First-principles data

When Sr2InO3H (I4mm) is calculated with r2SCAN+D3(BJ), the conduction-band effective mass is 0.51 m₀. We ran AM05 on Zr4C2TeSe (P-6m2) and found that its average volume per atom is 17 Å³/atom. When YRh2Sn (I4/mmm) is calculated with GGA-PBEsol, the lowest zone-center optical phonon frequency (negative if imaginary) is 124.8 1/cm, the phonon-limited in-plane resistivity ρab at 300 K is 42.34 μΩ·cm, the phonon-limited resistivity along the c axis at 300 K is 6.657 μΩ·cm, the electron-phonon coupling constant λ is 0.230 and the 300 K electron mean free path is 11.35 nm. We ran GGA-PBEsol on LuAgS2 (C2) and found that its vt (polycrystal) is 1.981 km s⁻¹ and its θD from the mean sound velocity is 242.4 K. We ran r2SCAN+D4 on AuF2 (Cmce) (+2% uniaxial strain along [001]) and found that its N(E) within ~0.2 eV of EF is 0.450 states/eV per atom, its E_strained − E_unstrained is 0.266 meV atom⁻¹ and its uniaxial stress (tension positive) is 0.418 GPa. We ran HSE on ordered BaSi0.5Ge0.5Se3 (C2) and found that its highest zone-center phonon frequency of the computed cell is 469.3 1/cm. When CoCu8 (I4/mmm) is calculated with GGA-PBEsol, the average volume per atom is 11 Å³/atom. We ran r2SCAN+rVV10 on PtZnGe4N4 (P42/mcm) (remark: doubtful: it relaxed to a cell whose proportions differ from the given one's by over 8%) and found that its average volume per atom is 30 Å³/atom. We ran vdW-DF3-opt1 on Ti3Ta2NbMn3Ru3 (Cmm2) and found that its average volume per atom is 14 Å³/atom. We ran GGA-PBEsol on Ca2AuO2Br (R-3m) (-4.5% biaxial strain in the (0001) plane) and found that its calculated electronic band gap is 2.8 eV. When ordered Sr0.5Ca0.5La2InN (I4/mmm) (+3.6% uniaxial strain along [110]) is calculated with GGA-PBEsol (remark: without LO-TO splitting), the highest phonon wavenumber at q = 0 (without LO–TO splitting) is 381 1/cm. When LaNi3Cu2 (P6/mmm) (+2.4% biaxial strain in the (0001) plane) is calculated with optB88-vdW, the N(E) within ~0.2 eV of EF is 0.600 states/eV per atom, the E_strained − E_unstrained is 10.32 meV atom⁻¹ and the average in-plane normal stress (+ tensile, − compressive) is 4.746 GPa. We ran rev-vdW-DF2 on Sc6Bi2PS3 (C2/m) (remark: doubtful: it includes the strain energy of another functional's geometry) and found that its ΔHf is -1.5 eV/atom. We ran LDA on ordered Ba0.5Sr0.5Ge2As2 (P2/m) and found that its ΔHf is -0.4 eV/atom. When Sc4TiVPt6 (C2/m) is calculated with PBEsol+DMFT, the largest lasting magnetic moment of any d shell in the paramagnetic regime is 2.951 μB and the largest unscreened (instantaneous) d-shell local moment is 3.208 μB. When NbIn3 (I4/mmm) is calculated with optB86b-vdW, the N(E) within ~0.2 eV of EF is 0.225 states/eV per atom and the mean Fermi speed is 2.822 10⁵ m/s. When RbInPH (P6_3mc) is calculated with r²SCAN, the ΔHf is -0.4 eV/atom. When Mg3Y2Sc (P4/mmm) is calculated with LDA, the calculated electronic band gap is 0.0 eV. When Ga2Al2B3P7 (Imm2) is calculated with r²SCAN, the calculated electronic band gap is 0.9 eV. Measurements on unstrained CdSe (zincblende, F-43m) find a band gap of 1.7 eV (300 K). When zinc-blende CdSe (F-43m) (-2% biaxial strain in the (110) plane) is calculated with r²SCAN, the calculated electronic band gap is 1.0 eV. When WOBr3 (C2/m) is calculated with HSE, the calculated electronic band gap is 0.0 eV. We ran PET-OMat-S (machine-learned potential) on GdCuMnGe2 (I-4m2) and found that its ΔHf is -0.5 eV/atom. When AlW2C2 (Immm) is calculated with HSE, the lowest zone-center optical phonon frequency (negative if imaginary) is 129.8 1/cm. We ran M08-HX on ordered In0.25Ga0.5Al0.25As (Pmm2) (+1.6% biaxial strain in the (100) plane) and found that its calculated electronic band gap is 3.5 eV. We ran GGA-PBEsol on BiAlPAs (P-4m2) and found that its N(E) within ~0.2 eV of EF is 0.222 states/eV per atom. In the lab, unstrained CoO (NaCl type, Fm-3m) shows an ordered moment of 3.8 μB (for Co, extrapolated to 0 K). When CoO (P4_2/mmc) (on the lattice of CrO) is calculated with PBEsol+SOC, the N(E) within ~0.2 eV of EF is 1.452 states/eV per atom, the maximum site-projected spin moment is 1.037 μB and the max. abs. orbital moment on a single atom is 0.120 μB. When ordered ScZn0.75Mg0.25 (R-3m) is calculated with r²SCAN, the average volume per atom is 19 Å³/atom. We ran MACE-MPA-0 (machine-learned potential) on GeAl2ZrO6 (P-3m1) (remark: doubtful: it relaxed to a cell whose proportions differ from the given one's by over 8%; without LO-TO splitting) and found that its highest phonon wavenumber at q = 0 (without LO–TO splitting) is 586 1/cm. We ran r²SCAN on IrPt3 (P4/mmm) and found that its bulk modulus B is 294 GPa. We ran r2SCAN+SOC on SrPdAuSi2 (I-4m2) (+2.4% uniaxial strain along [110], other dimensions held) and found that its N(E) within ~0.2 eV of EF is 0.417 states/eV per atom, its E_strained − E_unstrained is 4.488 meV atom⁻¹ and its uniaxial stress (tension positive) is 3.078 GPa. When PtAu2Zn (P4/mmm) is calculated with GGA-PBEsol, the ΔHf is -0.2 eV/atom. We ran r2SCAN+D3(BJ) on Ge3S3SeTe2 (P31m) and found that its ΔHf is -0.1 eV/atom.